Calculated properties

| compound | symmetry | case | functional | remark | log10 of the vacancies per host atom needed to trap half of the I (100 °C) | log10 of the vacancies per host atom needed to trap half of the I (400 °C) | log10 of the vacancies per host atom needed to trap half of the I (800 °C) |
|---|---|---|---|---|---|---|---|
| CoSi | P213 | I trapped at a vacancy of Co | DFT-r2SCAN | not checked against measurements; the small cell strains the interstitial, raising its energy | -47.8 | -26.4 | -16.4 |